| Crystal | Symmetry | Method | Result |
|---|---|---|---|
| Cl6Cs2FeHg | Fm-3m | r2SCAN+rVV10 | volume 28 Å³ per atom |
| PbPdYb2 | Fm-3m | DFT-PBE | crystal density 10.82 g/cm^3; energy above the convex hull of competing phases 69 meV per atom; cohesive energy of the solid 3.07 eV/atom; density of states at the Fermi level 1.64 per eV per atom |
| ZnCrMoS4 | Imm2 | DFT-r2SCAN | formation energy per atom -0.9 eV/atom |
| LiNiSi2 | Fm-3m | DFT-PBE | formation energy per atom -0.2 eV/atom |
| As4Cs4NiPt | C2/m | DFT-r2SCAN | calculated band gap 0.6 eV |
| Rb2As3 | Fmmm | DD-r2SCANH with spin-orbit coupling | DD-r²SCANH Eg(min. direct) − Eg(fundamental) 0.02 eV |
| F6NS2Sb | C2/m | r2SCAN+D4 | volume 16 Å³ per atom |
| Hg3CdSb4 | P21 | DFT-r2SCAN | crystal density 8.34 g/cm^3; energy above the convex hull of competing phases 23 meV per atom; cohesive energy of the solid 1.58 eV/atom; density of states at the Fermi level 0.014 per eV per atom |